transition-state theory on optB88-vdW//r2SCAN+rVV10 gives the reaction O-H* + Hf(NEtMe)4 → O-Hf(NEtMe)3* + HNEtMe (Hf(NEtMe)4 = tetrakis(ethylmethylamido)hafnium) at a full inhibitor layer of bis(dimethylamino)dimethylsilane (bound by SiMe2(NMe2)2 + H* → SiC4H12N* + C2H7N; 2.1 per nm²) on a-SiO₂ with an OH site density of 4.1 sites/nm² (cell footprint 1.45 nm², gas pressure set to 10 Pa) (remark: not checked against measurements; from a constrained structure, not a true saddle; one patch of a glass that a learned potential made; the slab has a lower form; with estimated vibrations) a Arrhenius activation energy of the reaction from the adsorbed state (250 °C) of 0.74 eV, a log10 of the rate constant of the reaction from the adsorbed state in s⁻¹ (250 °C) of 1.6, a log10 of the reverse rate constant in s⁻¹ (250 °C) of 3.5 and a log10 of the reaction probability per collision (250 °C) of -9.1.